DFT results

Calculations on trigonal AlGeO3 (P-31m, trigonal) with SevenNet-l3i5 (machine-learned potential) yield a K_0 of 128 GPa. With r²SCAN, we obtain for tetragonal Pd6AgBi (P4/mmm, tetragonal) a K_0 of 151 GPa. Calculations on orthorhombic BaCaCdPBi (Cmc2_1, orthorhombic) with SevenNet-0 (machine-learned potential) yield a K_0 of 31 GPa. Calculations on Sc2ZnAl3 (Pmm2) with GGA-PBEsol yield a K_0 of 89 GPa. With PET-OMAD-S (machine-learned potential), we obtain for monoclinic V10CuAu (C2/m, monoclinic) a K_0 of 180 GPa. With r²SCAN, we obtain for hexagonal SrZnSi (P-6m2, hexagonal) a K_0 of 55 GPa. With MACE-MPA-0 (machine-learned potential), we obtain for orthorhombic RuPN (Pmn2_1, orthorhombic) a K_0 of 133 GPa. Calculations on monoclinic AlGa3Ge4Se4 (Pm, monoclinic) with rVV10 yield a K_0 of 37 GPa. Calculations on triclinic In2AlGaSe6 (P1, triclinic) with r²SCAN yield a K_0 of 30 GPa. With rigid-ion Morse (force field), we obtain for cubic BaSrSnTiO6 (F-43m, cubic) a K_0 of 160 GPa. Calculations on Co4Al13 (Pnnm) with GGA-PBEsol yield a K_0 of 128 GPa. Calculations on tetragonal Ga2SnTe (I-42d, tetragonal) with GGA-PBEsol yield a K_0 of 43 GPa. With GGA-PBEsol, we obtain for monoclinic ZrSiGe (Pm, monoclinic) a K_0 of 126 GPa. With PET-OMat-S (machine-learned potential), we obtain for monoclinic Y6Co3PdAu2C3 (C2/m, monoclinic) a K_0 of 112 GPa. With HSE06, we obtain for Mg8SeTe7 (Pmm2) a K_0 of 38 GPa. Calculations on monoclinic Ca3Mg2Al7 (C2/m, monoclinic) with PET-MAD-S 1.6 (machine-learned potential) yield a K_0 of 54 GPa. With MACE-MPA-0 (machine-learned potential), we obtain for monoclinic BaNb2O6 (C2/m, monoclinic) a K_0 of 76 GPa. Calculations on tetragonal MgBePb2As4 (I-4, tetragonal) with r²SCAN yield a K_0 of 53 GPa. With PET-OMat-S (machine-learned potential), we obtain for orthorhombic Cr3FeCo4 (Fmm2, orthorhombic) a K_0 of 218 GPa. Calculations on monoclinic Co3SiGe3 (Cm, monoclinic) with SevenNet-0 (machine-learned potential) yield a K_0 of 132 GPa. With GGA-PBEsol, we obtain for orthorhombic La3Mn2N5 (Immm, orthorhombic) (remark: not the ground state) a K_0 of 162 GPa. Calculations on trigonal NaAg2TlSe2 (P-3m1, trigonal) with SevenNet-0 (machine-learned potential) yield a K_0 of 28 GPa. Calculations on rhombohedral MgHf2C (R-3m, rhombohedral) with SevenNet-0 (machine-learned potential) yield a K_0 of 90 GPa. With r²SCAN, we obtain for cubic CaY2O4 (Fd-3m, cubic) a K_0 of 121 GPa. Calculations on Au2Ag3Cu2 (Cmmm) with GGA-PBEsol yield a K_0 of 142 GPa. With GGA-PBEsol, we obtain for trigonal TaNi2P2 (P-3m1, trigonal) a K_0 of 209 GPa. Calculations on tetragonal CsRu2P2 (I4/mmm, tetragonal) with GGA-PBEsol yield a K_0 of 56 GPa. With MACE-MPA-0 (machine-learned potential), we obtain for tetragonal Pt2Pd3Cu (P4/mmm, tetragonal) a K_0 of 183 GPa. Calculations on Mg4Pd5Au4 (C2/m) with GGA-PBEsol yield a K_0 of 131 GPa. Calculations on orthorhombic LiSb3O4Cl2 (Amm2, orthorhombic) with GGA-PBEsol yield a K_0 of 56 GPa. With SevenNet-l3i5 (machine-learned potential), we obtain for hexagonal Y2CuAl3 (P6_3/mmc, hexagonal) a K_0 of 74 GPa. Calculations on AgCu3 (Imma) with EAM (force field) yield a K_0 of 140 GPa.